Task: estimate the r²SCAN+rVV10 with independent particles and HSE06's gap, where absorption reaches 1 per μm result for the yttrium scandium chloride YScCl₃ (space group #12) (gap: HSE06, wavelength: 1550, thickness: 500) (remark: by direct transitions alone, 0.02 eV above the indirect gap).
Answer: photon energy at which absorption reaches 1 per μm 1.27 eV

Task: estimate the r²SCAN with independent particles and rev-vdW-DF2's gap, where absorption reaches 1 per μm result for CdSb2Br2 (space group R-3m).
Answer: photon energy at which absorption reaches 1 per μm 0.71 eV

Task: estimate the r²SCAN+rVV10 with independent particles and HSE06's gap, where absorption reaches 1 per μm result for thallium(I) triiodide (TlI₃) (space group #12) (gap: HSE06, wavelength: 589, thickness: 500) (remark: by direct transitions alone, 0.27 eV above the indirect gap).
Answer: photon energy at which absorption reaches 1 per μm 1.72 eV

Q: What does r²SCAN+rVV10 with independent particles and r²SCAN+rVV10's gap, where absorption reaches 1 per μm give for Ga₂TeSe₂ (space group #9)?
A: The photon energy at which absorption reaches 1 per μm is 1.18 eV.

Q: What does r²SCAN+rVV10 with independent particles and HSE06's gap, where absorption reaches 1 per μm give for the potassium hafnium telluride K₄HfTe₄ (space group #62) (remark: by direct transitions alone, 0.05 eV above the indirect gap)?
A: The photon energy at which absorption reaches 1 per μm is 3.30 eV.

Q: What does r²SCAN+rVV10 with independent particles and HSE06's gap, where absorption reaches 1 per μm give for Rb2Zn2AsP (space group P-6m2)?
A: The photon energy at which absorption reaches 1 per μm is 1.25 eV.

Q: What does r²SCAN with independent particles and HSE06's gap, where absorption reaches 1 per μm give for TiOBr2 (space group Imm2) (gap: HSE06, wavelength: 589, thickness: 500) (remark: by direct transitions alone, 0.27 eV above the indirect gap)?
A: The photon energy at which absorption reaches 1 per μm is 2.95 eV.

Q: What does r²SCAN+rVV10 with independent particles and HSE06's gap, where absorption reaches 1 per μm give for sodium peroxide (Na₂O₂) (space group #189) (remark: by direct transitions alone, 0.49 eV above the indirect gap)?
A: The photon energy at which absorption reaches 1 per μm is 4.48 eV.

Task: estimate the r²SCAN+rVV10 with independent particles and r²SCAN+rVV10's gap, where absorption reaches 1 per μm result for the cadmium indium gallium selenide CdInGaSe₄ (space group #82).
Answer: photon energy at which absorption reaches 1 per μm 1.42 eV

Q: What does r²SCAN+rVV10 with independent particles and HSE06's gap, where absorption reaches 1 per μm give for CaTeF₆ (space group #1) (gap: HSE06, wavelength: 589, thickness: 500) (remark: by direct transitions alone, 0.28 eV above the indirect gap)?
A: The photon energy at which absorption reaches 1 per μm is 6.81 eV.

Task: estimate the r²SCAN+rVV10 with independent particles and r²SCAN+rVV10's gap, where absorption reaches 1 per μm result for RbCd4As3 (space group P4/mmm).
Answer: photon energy at which absorption reaches 1 per μm 0.60 eV

Q: What does r²SCAN with independent particles and G0W0's gap, where absorption reaches 1 per μm give for B1 barium monoxide?
A: The photon energy at which absorption reaches 1 per μm is 4.08 eV.

Q: What does r²SCAN with independent particles and r²SCAN's gap, where absorption reaches 1 per μm give for SrCd2O3 (space group R3m)?
A: The photon energy at which absorption reaches 1 per μm is 1.10 eV.

Task: estimate the r²SCAN+rVV10 with independent particles and HSE06's gap, where absorption reaches 1 per μm result for the potassium gold arsenide K₂AuAs (space group #63) (gap: HSE06, wavelength: 589, thickness: 500) (remark: 0.51 eV above the gap).
Answer: photon energy at which absorption reaches 1 per μm 2.04 eV

Q: What does an independent-particle absorption spectrum (r²SCAN+D4, shifted to HSE06's gap) give for paraelectric antimony sulfide iodide (remark: by direct transitions alone, 0.16 eV above the indirect gap)?
A: The photon energy at which absorption reaches 1 per μm is 2.46 eV.

Task: estimate the r²SCAN with independent particles and HSE06's gap, where absorption reaches 1 per μm result for Y₂TiSiO₇ (space group #8) (gap: HSE06, wavelength: 589, thickness: 500) (remark: by direct transitions alone, 0.12 eV above the indirect gap).
Answer: photon energy at which absorption reaches 1 per μm 6.28 eV

Q: What does r²SCAN+rVV10 with independent particles and HSE06's gap, where absorption reaches 1 per μm give for the potassium cadmium antimonide KCdSb (space group #194)?
A: The photon energy at which absorption reaches 1 per μm is 0.85 eV.

Q: What does r²SCAN with independent particles and HSE06's gap, where absorption reaches 1 per μm give for Sr2MgMoO6 (space group I4/m)?
A: The photon energy at which absorption reaches 1 per μm is 3.80 eV.

Task: estimate the r²SCAN+rVV10 with independent particles and HSE06's gap, where absorption reaches 1 per μm result for the sodium copper hafnium selenide NaCuHfSe₃ (space group #63) (remark: by direct transitions alone, 0.07 eV above the indirect gap).
Answer: photon energy at which absorption reaches 1 per μm 1.11 eV

Task: estimate the r²SCAN+rVV10 with independent particles and HSE06's gap, where absorption reaches 1 per μm result for BaTeI (space group P21/c) (remark: by direct transitions alone, 0.45 eV above the indirect gap).
Answer: photon energy at which absorption reaches 1 per μm 1.71 eV

Q: What does r²SCAN+rVV10 with independent particles and HSE06's gap, where absorption reaches 1 per μm give for Cs₂Zn₂AsP (space group #187) (remark: by direct transitions alone, 0.39 eV above the indirect gap)?
A: The photon energy at which absorption reaches 1 per μm is 1.35 eV.

Q: What does r²SCAN+rVV10 with independent particles and HSE06's gap, where absorption reaches 1 per μm give for Na₂Zn₂AsP (space group #187)?
A: The photon energy at which absorption reaches 1 per μm is 1.64 eV.

Task: estimate the r²SCAN with independent particles and G0W0's gap, where absorption reaches 1 per μm result for AgNbMoO6 (space group P21) (gap: G0W0, wavelength: 589, thickness: 500) (remark: by direct transitions alone, 0.11 eV above the indirect gap).
Answer: photon energy at which absorption reaches 1 per μm 3.67 eV

Task: estimate the r²SCAN+rVV10 with independent particles and HSE06's gap, where absorption reaches 1 per μm result for antimony telluroiodide (SbTeI) (space group #156).
Answer: photon energy at which absorption reaches 1 per μm 1.26 eV

Q: What does r²SCAN+rVV10 with independent particles and HSE06's gap, where absorption reaches 1 per μm give for the potassium gold arsenide K₅AuAs₂ (space group #194) (remark: 0.52 eV above the gap)?
A: The photon energy at which absorption reaches 1 per μm is 1.58 eV.

Q: What does an independent-particle absorption spectrum (r²SCAN+rVV10, shifted to HSE06's gap) give for RbSn2F5 (space group I4/mmm)?
A: The photon energy at which absorption reaches 1 per μm is 4.22 eV, the electronic permittivity by independent particles is 3.44, the spread of the onset of absorption between polarisations is 0.69 eV and the calculated height of the onset of absorption above the band gap is 0.00 eV.

Task: estimate the an independent-particle absorption spectrum (r²SCAN+D4, shifted to HSE06's gap) result for NbNBr₂ (space group #44) (remark: by direct transitions alone, 0.27 eV above the indirect gap).
Answer: photon energy at which absorption reaches 1 per μm 1.73 eV

Q: What does r²SCAN with independent particles and G0W0's gap, where absorption reaches 1 per μm give for CaY2GeCl4 (space group P-3m1) (gap: G0W0, wavelength: 1064, thickness: 500) (remark: by direct transitions alone, 0.46 eV above the indirect gap)?
A: The photon energy at which absorption reaches 1 per μm is 1.39 eV.

Task: estimate the r²SCAN+rVV10 with independent particles and HSE06's gap, where absorption reaches 1 per μm result for caesium dichloroiodide (CsICl₂) (space group #166) (remark: by direct transitions alone, 0.33 eV above the indirect gap).
Answer: photon energy at which absorption reaches 1 per μm 3.60 eV

Q: What does r²SCAN with independent particles and HSE06's gap, where absorption reaches 1 per μm give for Al3AsSeS2 (space group Pm) (gap: HSE06, wavelength: 589, thickness: 500) (remark: 1.41 eV above the gap)?
A: The photon energy at which absorption reaches 1 per μm is 3.41 eV.

Task: estimate the r²SCAN with independent particles and r²SCAN's gap, where absorption reaches 1 per μm result for the scandium nickel phosphide ScNiP (space group #216) (remark: by direct transitions alone, 0.73 eV above the indirect gap).
Answer: photon energy at which absorption reaches 1 per μm 1.42 eV

Task: estimate the r²SCAN with independent particles and HSE06's gap, where absorption reaches 1 per μm result for the zinc tin sulfide ZnSnS₂ (space group #62) (gap: HSE06, wavelength: 589, thickness: 500) (remark: by direct transitions alone, 0.57 eV above the indirect gap).
Answer: photon energy at which absorption reaches 1 per μm 2.80 eV